Within SevenNet-l3i5 (machine-learned potential), MgCo4Ge6 (I-42m, No. 121) is found to have a ΔEf of -0.28 eV/atom.